DFT results

According to rev-vdW-DF2, TaF5(ads) on bare cubic-phase TaN(100), distorted (coverage 0.65 per nm², intact) (remark: distant slab atoms move, so it may depend on the cell's size; the thin slab distorts; the surface is metastable, as it has a lower form) has a shortest Ta_ads–N_surf bond distance of 2.11 Å.